DFT results

Within HSE06, Cs4 Cu1 K1 O2 S1 (space group P4/mmm) is found to have a calculated band gap of 2.22 eV.

Within r2SCAN+rVV10, Bi4 Cu1 Te7 (space group P-3m1) is found to have a N(EF) of 0.57 per eV per atom.

Within r²SCAN, Ca8 Mg2 Pt1 (space group C2/m) is found to have a bare intraband plasma frequency ħω_p of 3.01 eV, a minimum Drude plasma frequency over polarization directions of 2.93 eV, a lowest plasmon energy of 9.40 eV, a −ε′/ε″ (633 nm) of 1.4, an opaque-surface solar absorptance α_sol of 30 % and a visible light transmittance of a 10 nm film of 57 %.

Within r²SCAN, Br2 Cl1 Li6 N1 (space group I4/m) is found to have a density of states effective mass for electrons of 0.38 m₀, an effective conduction band density of states (300 K) of 6e+18 cm⁻³, an energy difference between the first and second conduction bands of 1.22 eV, a hole effective mass mh* of 8.9 m₀, a density of states effective mass of holes of 9.7 m₀ and a VB effective density of states at room temperature of 7.6e+20 cm⁻³.